Simulation summary

With r2SCAN on r2SCAN+rVV10 geometries, we obtain for a Br atom (bonded to Si, and to Ti of the surface; one of 4 alike) of intact adsorbed SiBr4 on clean (100) surface of TiN (coverage 0.86 × 10¹⁴ cm⁻²) (remark: partly dissociated, with a bond stretched by over 18%; at best metastable, as a reacted form is lower) a Bader charge of Br (ground state) of -0.60 e, a Bader charge of Br (with the core hole, counting its charge) of -0.01 e and an adsorbate's gain of Bader electrons with the core hole (which overstates the charge transfer) of 0.60.